Crystal	Case	Theory	Remark	Result
gaseous MoCl5(NMe3)	name: pentachloro(trimethylamine)molybdenum	G0W0@ωB97X-D3(BJ)//ωB97X-D3(BJ)	not checked against measurements	EB of occupied level 19 (numbered from the HOMO, degenerate levels grouped) 16.9 eV; EB of occupied level 20 (numbered from the HOMO, degenerate levels grouped) 17.5 eV; EB of occupied level 21 (numbered from the HOMO, degenerate levels grouped) 20.9 eV; EB of occupied level 22 (numbered from the HOMO, degenerate levels grouped) 23.7 eV; EB of occupied level 23 (numbered from the HOMO, degenerate levels grouped) 24.1 eV; EB of occupied level 24 (numbered from the HOMO, degenerate levels grouped) 24.6 eV
gaseous Ir(Me-amd)(CO)2	name: dicarbonyl(N,N'-dimethylacetamidinato)iridium	G0W0@ωB97X-D3(BJ)//ωB97X-D3(BJ)	not checked against measurements	EB of occupied level 19 (numbered from the HOMO, degenerate levels grouped) 18.5 eV; EB of occupied level 20 (numbered from the HOMO, degenerate levels grouped) 19.0 eV; EB of occupied level 21 (numbered from the HOMO, degenerate levels grouped) 21.5 eV; EB of occupied level 22 (numbered from the HOMO, degenerate levels grouped) 23.4 eV; EB of occupied level 23 (numbered from the HOMO, degenerate levels grouped) 24.2 eV; EB of occupied level 24 (numbered from the HOMO, degenerate levels grouped) 26.8 eV
gaseous Si(CH2SiMe3)(OMe)3	name: trimethoxy(trimethylsilylmethyl)silane	G0W0@ωB97X-D3(BJ)//ωB97X-D3(BJ)	-	EB of occupied level 19 (numbered from the HOMO, degenerate levels grouped) 16.5 eV; EB of occupied level 20 (numbered from the HOMO, degenerate levels grouped) 17.8 eV
gaseous TaCl3(OtBu)	name: (tert-butoxo)trichlorotantalum	G0W0@ωB97X-D3(BJ)//ωB97X-D3(BJ)	not checked against measurements	EB of occupied level 19 (numbered from the HOMO, degenerate levels grouped) 23.1 eV; EB of occupied level 20 (numbered from the HOMO, degenerate levels grouped) 24.3 eV; EB of occupied level 21 (numbered from the HOMO, degenerate levels grouped) 24.5 eV; EB of occupied level 22 (numbered from the HOMO, degenerate levels grouped) 25.0 eV; EB of occupied level 23 (numbered from the HOMO, degenerate levels grouped) 25.1 eV; EB of occupied level 24 (numbered from the HOMO, degenerate levels grouped) 31.1 eV
gaseous GaH(OiPr)	name: hydrido(isopropoxo)gallium	G0W0@ωB97X-D3(BJ)//ωB97X-D3(BJ)	not checked against measurements	EB of occupied level 19 (numbered from the HOMO, degenerate levels grouped) 26.3 eV; EB of occupied level 20 (numbered from the HOMO, degenerate levels grouped) 30.2 eV
gaseous WCl5(PMe3)	name: pentachloro(trimethylphosphine)tungsten	G0W0@ωB97X-D3(BJ)//ωB97X-D3(BJ)	not checked against measurements	EB of occupied level 19 (numbered from the HOMO, degenerate levels grouped) 15.8 eV; EB of occupied level 20 (numbered from the HOMO, degenerate levels grouped) 16.4 eV; EB of occupied level 21 (numbered from the HOMO, degenerate levels grouped) 18.9 eV; EB of occupied level 22 (numbered from the HOMO, degenerate levels grouped) 23.4 eV; EB of occupied level 23 (numbered from the HOMO, degenerate levels grouped) 24.1 eV; EB of occupied level 24 (numbered from the HOMO, degenerate levels grouped) 24.9 eV
gaseous EtCp	name: ethylcyclopentadienyl radical	G0W0@ωB97X-D3(BJ)//ωB97X-D3(BJ)	not checked against measurements	EB of occupied level 19 (numbered from the HOMO, degenerate levels grouped) 24.8 eV; EB of occupied level 20 (numbered from the HOMO, degenerate levels grouped) 26.7 eV
gaseous Si(OMe)3(OtBu)	name: (tert-butoxy)trimethoxysilane	G0W0@ωB97X-D3(BJ)//ωB97X-D3(BJ)	-	EB of occupied level 19 (numbered from the HOMO, degenerate levels grouped) 19.2 eV
gaseous NiOF	name: fluorooxonickel	G0W0@ωB97X-D3(BJ)//ωB97X-D3(BJ)	not checked against measurements	EB of occupied level 19 (numbered from the HOMO, degenerate levels grouped) 35.0 eV
gaseous TaF4(NiPr2)	name: (diisopropylamido)tetrafluorotantalum	G0W0@ωB97X-D3(BJ)//ωB97X-D3(BJ)	not checked against measurements	EB of occupied level 19 (numbered from the HOMO, degenerate levels grouped) 16.7 eV; EB of occupied level 20 (numbered from the HOMO, degenerate levels grouped) 17.4 eV; EB of occupied level 21 (numbered from the HOMO, degenerate levels grouped) 19.0 eV; EB of occupied level 22 (numbered from the HOMO, degenerate levels grouped) 20.7 eV; EB of occupied level 23 (numbered from the HOMO, degenerate levels grouped) 23.0 eV; EB of occupied level 24 (numbered from the HOMO, degenerate levels grouped) 23.9 eV
gaseous NiMe2(cod)	name: (1,5-cyclooctadiene)dimethylnickel	G0W0@ωB97X-D3(BJ)//ωB97X-D3(BJ)	not checked against measurements	EB of occupied level 19 (numbered from the HOMO, degenerate levels grouped) 15.3 eV; EB of occupied level 20 (numbered from the HOMO, degenerate levels grouped) 15.9 eV; EB of occupied level 21 (numbered from the HOMO, degenerate levels grouped) 16.8 eV; EB of occupied level 22 (numbered from the HOMO, degenerate levels grouped) 17.8 eV; EB of occupied level 23 (numbered from the HOMO, degenerate levels grouped) 18.5 eV; EB of occupied level 24 (numbered from the HOMO, degenerate levels grouped) 20.1 eV
gaseous La(iPr-fmd)2	name: bis(N,N'-diisopropylformamidinato)lanthanum	G0W0@ωB97X-D3(BJ)//ωB97X-D3(BJ)	not checked against measurements	EB of occupied level 19 (numbered from the HOMO, degenerate levels grouped) 18.2 eV; EB of occupied level 20 (numbered from the HOMO, degenerate levels grouped) 18.7 eV; EB of occupied level 21 (numbered from the HOMO, degenerate levels grouped) 19.9 eV; EB of occupied level 22 (numbered from the HOMO, degenerate levels grouped) 22.3 eV; EB of occupied level 23 (numbered from the HOMO, degenerate levels grouped) 23.5 eV; EB of occupied level 24 (numbered from the HOMO, degenerate levels grouped) 24.1 eV